DFT results

Rb$_{2}$Al$_{2}$Se$_{3}$S [P1] by HSE06 => density 3.203 g/cm³, mean distance to the nearest neighbour 2.627 Å, lattice constant a 5.964 Å, lattice constant b 7.184 Å, lattice constant c 7.185 Å, mean distance from S to its 2 nearest neighbours 2.249 Å
Mg2Hg6SeSTe6 [Pm] by r2SCAN => density 6.748 g/cm³, mean distance to the nearest neighbour 2.740 Å, lattice constant a 7.831 Å, lattice constant b 4.528 Å, lattice constant c 15.00 Å, β of the conventional cell 100.1 °
Ba$_{2}$Sr$_{2}$ZnHgBi$_{4}$ [Cm] by r2SCAN => density 7.050 g/cm³, mean distance to the nearest neighbour 3.135 Å, lattice constant a 18.73 Å, lattice constant b 4.914 Å, lattice constant c 7.942 Å, β of the conventional cell 90.78 °
Ti7Fe5Co [Cm] by PBEsol => density 6.531 g/cm³, mean distance to the nearest neighbour 2.472 Å, lattice constant a 8.388 Å, lattice constant b 4.798 Å, lattice constant c 8.963 Å, β of the conventional cell 108.4 °
Zn2Cu2Sn3SiP8 [C2] by r2SCAN => density 4.432 g/cm³, mean distance to the nearest neighbour 2.325 Å, lattice constant a 7.780 Å, lattice constant b 11.02 Å, lattice constant c 7.778 Å, β of the conventional cell 90.04 °
Li$_{3}$VS$_{3}$Se [R3m] by r2SCAN => density 1.927 g/cm³, mean distance to the nearest neighbour 2.272 Å, mean distance from Li to its 4 nearest neighbours 2.482 Å
Bi$_{4}$Sb$_{2}$Se$_{9}$ [C2/m] by HSE06+D3 => density 6.790 g/cm³, mean distance to the nearest neighbour 2.802 Å, lattice constant a 7.084 Å, lattice constant b 12.28 Å, lattice constant c 10.06 Å, β of the conventional cell 90.05 °
Sr$_{5}$CaSe$_{6}$ [P-62m] by HSE06 => density 4.359 g/cm³, mean distance to the nearest neighbour 3.087 Å, lattice constant a 7.418 Å, lattice constant c 7.610 Å, mean distance from Ca to its 6 nearest neighbours 3.063 Å, mean distance from Sr to its 6 nearest neighbours 3.132 Å
Mn4Pt4Ni5 [I4/m] by r2SCAN (remark: not the ground state) => density 12.53 g/cm³, mean distance to the nearest neighbour 2.520 Å, lattice constant a 9.570 Å, lattice constant c 3.744 Å, mean distance from Mn to its 12 nearest neighbours 2.659 Å
TiVWFe5Co4 [P1] by PBEsol => density 10.02 g/cm³, mean distance to the nearest neighbour 2.440 Å, lattice constant a 4.994 Å, lattice constant b 5.015 Å, lattice constant c 6.723 Å, mean distance from Co to its 12 nearest neighbours 2.494 Å
SrMg$_{5}$Te$_{5}$Se [Cm] by HSE06 => density 4.772 g/cm³, mean distance to the nearest neighbour 2.878 Å, lattice constant a 7.324 Å, lattice constant b 12.74 Å, lattice constant c 7.309 Å, β of the conventional cell 109.0 °
InAl4P2Sb3 [Cm] by HSE06 => density 4.110 g/cm³, mean distance to the nearest neighbour 2.511 Å, lattice constant a 13.87 Å, lattice constant b 4.207 Å, lattice constant c 10.33 Å, β of the conventional cell 119.4 °